Computed values

Calculations on a sheet of PdCuBr6 (space group C2/m) (1 layer) with HSE12 yield an electron affinity of 5.74 eV. With DFT (r2SCAN), we obtain for a (100)-oriented tetragonal WLiRbO$_4$ surface (space group I$\bar{4}$) (film thickness 8.6 Å) an electron affinity of 2.35 eV. Calculations on a (100)-oriented orthorhombic antiperovskite Ba$_3$GeO surface (film thickness 15.1 Å) with DFT (r2SCAN) yield an electron affinity of 1.52 eV. Calculations on a (010)-oriented orthorhombic Pb$_4$SrSe$_5$ surface (space group Immm) (film thickness 6.1 Å) with DFT (PBEsol) yield an electron affinity of 3.14 eV. With LAK, we obtain for a (001)-oriented surface of cubic TlCl (thallous chloride) (space group Fm$\bar{3}$m) (film thickness 19.0 Å) an electron affinity of 2.60 eV. With DFT-LDA, we obtain for a sheet of Pb5SnSe6 (space group Amm2) (1 layer) (remark: doubtful) an electron affinity of 3.43 eV. With HSEsol+SOC, we obtain for a (100)-oriented orthorhombic ZnCdMgTe$_3$ surface (space group Imm2) (film thickness 8.9 Å) an electron affinity of 3.43 eV. With DFT (r2SCAN), we obtain for a (10$\bar{1}$0)-oriented alpha-uranyl oxide surface (space group P$\bar{3}$m1) (film thickness 13.0 Å) an electron affinity of 5.74 eV. Calculations on a (100)-oriented surface of orthorhombic AgGaS$_2$ (AGS) (space group Pmn2$_1$) (film thickness 7.8 Å) with DFT (r2SCAN) yield an electron affinity of 4.06 eV. Calculations on a (110)-oriented monoclinic K$_3$BAs$_2$ surface (space group C2/c) (film thickness 19.0 Å) with DFT-LDA yield an electron affinity of 1.97 eV. With rVV10, we obtain for a nanosheet of orthorhombic silicon diarsenide (3 monolayers) an electron affinity of 4.14 eV. With hybrid DFT (HSE06), we obtain for a (100)-oriented tetragonal RuRb$_2$Cl$_4$Br$_2$ surface (space group I4/mmm) (film thickness 10.7 Å) an electron affinity of 5.50 eV. Calculations on a (11$\bar{2}$0)-oriented trigonal GaFeCsF$_6$ surface (space group P312) (film thickness 5.4 Å) with DFT (r2SCAN) yield an electron affinity of 2.11 eV. Calculations on a (11$\bar{2}$0)-oriented rhombohedral LaOH surface (space group R$\bar{3}$m) (film thickness 4.0 Å) with hybrid DFT (HSE06) yield an electron affinity of 1.00 eV. Calculations on a (110)-oriented tetragonal AuCsC$_2$ surface (space group P4/mmm) (film thickness 6.7 Å) with r²SCAN+rVV10+SOC yield an electron affinity of 2.40 eV. Calculations on a (100)-oriented orthorhombic AlGaNAs surface (space group Pmn2$_1$) (film thickness 13.9 Å) with DFT-LDA yield an electron affinity of 4.33 eV. Calculations on a (010)-oriented surface of orthorhombic ZnTe (zinc telluride) (space group Pmmn) (film thickness 19.8 Å) with BEEF-vdW yield an electron affinity of 4.05 eV. In experiments on ZnTe (F-43m), the electron affinity is 3.5 eV (approximate value). With HSE03, we obtain for a (001)-oriented surface of monoclinic SrTeO$_4$ (strontium tellurate) (space group C2/c) (film thickness 4.1 Å) an electron affinity of 3.75 eV. Calculations on a (010)-oriented monoclinic SnTl$_2$HgI$_4$ surface (space group C2/m) (film thickness 9.3 Å) with DFT (PBEsol) yield an electron affinity of 3.64 eV. Calculations on a (010)-oriented monoclinic Zn$_4$MgSe$_4$Te surface (space group Cm) (film thickness 8.2 Å) with r²SCAN+D3(BJ) yield an electron affinity of 3.34 eV. With DFT (r2SCAN), we obtain for a (100)-oriented orthorhombic Cs$_2$Te$_3$ surface (space group Immm) (film thickness 8.8 Å) an electron affinity of 2.70 eV. With hybrid DFT (HSE06), we obtain for a (100)-oriented tetragonal Ag$_4$TeO$_5$ surface (space group I4/m) (film thickness 12.4 Å) (remark: doubtful) an electron affinity of 6.46 eV. Calculations on a (11$\bar{2}$0)-oriented trigonal Ag$_2$CaS$_2$ surface (space group P$\bar{3}$m1) (film thickness 10.3 Å) with MS2 yield an electron affinity of 3.66 eV. With hybrid DFT (HSE06), we obtain for a (100)-oriented orthorhombic AuCs$_3$Ge$_4$ surface (space group Pmmn) (film thickness 14.2 Å) an electron affinity of 1.82 eV. Calculations on a nanosheet of monoclinic Mo$_2$Nb$_2$S$_3$Se$_5$ (space group Cm) (layer number N = 1) with r²SCAN+D3(BJ) (remark: doubtful) yield an electron affinity of 5.71 eV. Calculations on a (100)-oriented tetragonal Zr$_2$N$_2$O surface (space group I4/mmm) (film thickness 10.0 Å) with HISS yield an electron affinity of 1.89 eV. Calculations on a (001)-oriented monoclinic InHBr surface (space group C2/m) (film thickness 13.4 Å) with hybrid DFT (HSE06) yield an electron affinity of 2.63 eV. Calculations on a nanosheet of rhombohedral Ag$_2$TeCl$_6$ (space group R$\bar{3}$) (2 monolayers) with MGGAC yield an electron affinity of 4.40 eV. With DFT (PBEsol), we obtain for a (010)-oriented monoclinic SnPbSr$_2$O$_6$ surface (space group P2$_1$/c) (film thickness 5.9 Å) an electron affinity of 3.99 eV. Calculations on the (10-11) surface of WN2 (space group P6422) (11.9 Å film) with DFT (PBEsol) yield an electron affinity of 4.94 eV. Calculations on a (11$\bar{2}$0)-oriented rhombohedral AlZnAsSe surface (space group R3m) (film thickness 8.0 Å) with HSE12s yield an electron affinity of 3.56 eV. With DFT (PBEsol), we obtain for a (11$\bar{2}$0)-oriented hexagonal CaRbCO$_3$F surface (space group P$\bar{6}$m2) (film thickness 12.8 Å) an electron affinity of 1.54 eV.